Formula & Space group & System & Method & Remark & Result & experimental value \\
\hline
ZrO$_2$ (zirconia) & - & (100) film, about 8 Å thick, with S for the outermost O & PBE & - & EA 5.16 eV & - \\
monoclinic Hf$_2$ZrGeSi$_2$N$_8$ & C2 & - & AM05 & doubtful: it includes the strain energy of another functional's geometry & energy of mixing ΔE$_{mix}$ (reference states: HfGeSiN$_4$ and HfZrSiN$_4$, both in space group I212121) 30.01 meV atom⁻¹ & - \\
monoclinic ordered Zr$_{0.5}$Ti$_{0.5}$O$_2$ & P2$_1$/m & (010) face, 3.8 Å film & PBEsol & - & ionization potential 7.60 eV & - \\
zinc-blende CdTe & F-43m & (110) surface, 4.7 Å film & HSE06 & - & calculated direct band gap 2.712 eV & bulk CdTe (F-43m): band gap = 1.5 eV (bulk) \\
Mn2Fe3Ni7 & Fmmm & - & r2SCAN+rVV10 & - & average DOS within approximately ±0.4 eV of the Fermi level 0.587 states/eV per atom; spin polarization ratio near the Fermi energy -51.85 %; largest atomic spin magnetic moment 3.566 μB & - \\
HfZrPdPtSi₂ & Pmc2₁, #26 & (010) slab, 22.6 Å slab & PBEsol & - & E$_{surf}$ 2.51 J m⁻² & - \\
NaLiNb2O6 & R3 & N substituting for O (4-fold site), 1 in 24 & SevenNet-0+D3(BJ) (machine-learned potential) & - & substitution energy E$_{sub}$ 4.94 eV & - \\
tetragonal ordered Mg$_{0.2}$Zn$_{0.8}$O & I-4 & (100) face, 10.8 Å film & MACE-MPA-0 (machine-learned potential) & - & E$_{surf}$ 1.60 J m⁻² & - \\
monoclinic PtSTe & Cm & point defect As$_{Te}$ (site 2 of 3), 1 in 12 & r²SCAN & doubtful: it includes the strain energy of another functional's geometry & substitution energy E$_{sub}$ -0.05 eV & - \\
tetragonal ordered PbHf$_{0.5}$Ti$_{0.5}$O$_3$ & P4/mmm & - & PBEsol & - & E$_{form}$ -2.47 eV per atom & - \\
cubic strontium titanate & Pm-3m & point defect N$_{O}$, 1 in 24 & PBEsol & - & calculated largest eigenvalue gap in the neighborhood of the Fermi level 1.242 eV; calculated energy gap between occupied and unoccupied states 0.000 eV & undoped SrTiO3 (Pm-3m): band gap = 3.2 eV (298 K) \\
Mg$_4$CaZnCl$_{12}$ & - & sheet & HSE06 & - & ionization potential 9.07 eV & - \\
wurtzite InN & P63mc & neutral O interstitial, 36-atom cell, In-rich & PBE & - & ΔE$_f$ 0.84 eV & - \\
trigonal ordered In$_{0.5}$Ga$_{0.5}$Sb & P3m1 & (11-20) face, 8.9 Å film & PBE & - & ionization potential 4.76 eV & - \\
hexagonal CuGa$_2$SiN$_4$ & P-6m2 & - & PBEsol & doubtful & average DOS within approximately ±0.4 eV of the Fermi level 0.175 states/eV per atom & - \\
wurtzite GaN & P63mc & (10-10) surface, 11.0 Å film & HSE06@PBE & - & calculated VBM–CBM gap 2.85 eV & bulk GaN (hexagonal, P63mc): band gap = 3.44 eV (298 K) \\